* MgInTe2I (#10): GGA-PBE formation enthalpy -0.53 eV per atom
* Cd3MnSe4 (#25): r2SCAN+rVV10 (remark: doubtful: it includes the strain energy of another functional's geometry) formation enthalpy -0.77 eV per atom